DFT results

According to r2SCAN, the Sc<sub>2</sub>Pt<sub>3</sub>Si<sub>2</sub>(010) surface (Pbam) has an E<sub>vac</sub> − E<sub>F</sub> of 3.68 eV.

According to HSE06 with spin-orbit coupling where it matters, over all directions, ordered Sn<sub>0.25</sub>Ge<sub>0.75</sub>O<sub>2</sub> (Immm) has a conduction-band effective mass of 0.26 m₀.

According to PET-MAD, the Ti<sub>2</sub>TaMo<sub>2</sub>(11-20) surface (R-3m) has an adsorption energy of intact H<sub>2</sub>O from a machine-learned potential, with geometries optimized by the same potential of -0.82 eV.

At the r2SCAN level, Ag<sub>2</sub>CuAsS<sub>4</sub> (I-4) shows a volume of 21.0 Å³/atom.